DFT results

At the r²SCAN+rVV10 level, BaNi2Ge2 (space group C2/m) shows a crystallographic density D$_{x}$ of 6.59 g/cc, a decomposition energy (negative if stable) of 6 meV atom⁻¹, a crystal binding energy relative to isolated atoms of 4.56 eV/atom and a density of states at the Fermi level of 0.36 per eV per atom.
According to r2SCAN, tetragonal lithium lutetium molybdenum oxide LiLuMo$_{2}$O$_{8}$ (space group I$\bar{4}$, #82) has a V/N of 11.8 Å^3/atom.
According to r²SCAN+rVV10, Hg5In2Te8 (space group I-4m2) has an enthalpy of formation of -0.27 eV/atom.
According to optB86b-vdW, Re2TeSe3 (space group P-1) has an enthalpy of formation of -0.27 eV/atom.
At the r2SCAN level, tetragonal ThPdAsN (space group P4/nmm, #129) shows a V/N of 18.4 Å^3/atom.
According to r²SCAN+rVV10, trigonal Ca$_{2}$GeICl$_{4}$ (space group P$\bar{3}$m1, #164) has a crystallographic density D$_{x}$ of 2.99 g/cc, a decomposition energy (negative if stable) of 47 meV atom⁻¹ and a crystal binding energy relative to isolated atoms of 4.02 eV/atom.
According to HSE06, BaMo3S3 (space group P63/m) has a calculated band gap E$_{g}$ of 0.00 eV.
At the PBE level, Li2MoO4 (space group Pmn21) shows a net magnetization of 0.00 μB/atom.
At the r²SCAN+rVV10 level, trigonal LiZrSe$_{2}$Cl (space group P$\bar{3}$m1, #164) shows a calculated band gap E$_{g}$ of 0.92 eV.
At the r2SCAN level, Ru6CeB3 (space group P-6) shows a crystallographic density D$_{x}$ of 9.90 g/cc, a decomposition energy (negative if stable) of 317 meV atom⁻¹, a crystal binding energy relative to isolated atoms of 6.13 eV/atom and a density of states at the Fermi level of 0.98 per eV per atom.
At the r2SCAN level, triclinic sodium iron oxide Na$_{3}$Fe$_{2}$O$_{6}$ (space group P1, #1) shows a V/N of 11.2 Å^3/atom.
According to r2SCAN, rhombohedral cesium silver arsenide Cs$_{3}$Ag$_{3}$As$_{2}$ (space group R$\bar{3}$m, #166) has a net magnetization of 0.00 μB/atom.
According to PBE, monoclinic V-Mo-Cr-Sn compound V$_{4}$Mo$_{3}$Cr$_{2}$Sn (space group Cm, #8) has an enthalpy of formation of -0.01 eV/atom.
According to PBE, tetragonal lithium manganese fluoride LiMn$_{2}$F$_{6}$ (space group P4$_{2}$/mnm, #136) has a maximum local magnetic moment of 3.72 μ_B, a magnetic polarization J of 0.98 T, a magnitude of the spin polarization at the Fermi level of 100 % and an E(lowest non-FM order) − E(FM) of 4 meV per magnetic atom.
At the r²SCAN+U level, orthorhombic magnesium nickel manganese oxide Mg$_{5}$NiMnO$_{8}$ (space group Immm, #71) shows a crystallographic density D$_{x}$ of 4.24 g/cc and a density of states at the Fermi level of 0.017 per eV per atom.
According to r2SCAN, triclinic Li$_{8}$Sb$_{2}$O$_{8}$(O$_{2}$) (space group P$\bar{1}$, #2) has a V/N of 9.6 Å^3/atom.
According to r2SCAN, monoclinic iridium pentafluoride (IrF$_{5}$) (space group C2/c, #15) has a calculated band gap E$_{g}$ of 0.44 eV.
At the a study of an altermagnet's splitting in HSE06 (with r²SCAN's k-mesh correction) level, monoclinic CuCo(TeO$_{3}$)$_{2}$ (space group P2$_{1}$/c, #14) (remark: from a coarse k-mesh) shows a mean AM spin splitting at the HSE06 level of 0.042 eV.
At the r²SCAN+rVV10 level, Mn2FeOF5 (space group Cm) shows a maximum local magnetic moment of 3.94 μ_B, a magnetic polarization J of 0.56 T and an E(lowest non-FM order) − E(FM) of -253 meV per magnetic atom.
At the r2SCAN level, tetragonal potassium copper oxide K$_{4}$CuO$_{4}$ (space group I$\bar{4}$2m, #121) shows a net magnetization of 0.00 μB/atom.
At the HSE06 level, cubic sodium calcium phosphide NaCaP (space group F$\bar{4}$3m, #216) shows a calculated E$_{g}$^dir of 2.77 eV.
At the r2SCAN level, cubic rubidium hexafluorotantalate (RbTaF$_{6}$) (space group Fm$\bar{3}$m, #225) shows a calculated band gap E$_{g}$ of 7.28 eV.
At the GW (G0W0@r²SCAN) level, orthorhombic lithium beryllium phosphate (LiBePO$_{4}$) (space group Pna2$_{1}$, #33) shows a calculated band gap E$_{g}$ of 9.93 eV.
At the r²SCAN+rVV10 level, orthorhombic Gd$_{2}$RuC$_{2}$Br (space group Amm2, #38) shows a V/N of 19.1 Å^3/atom.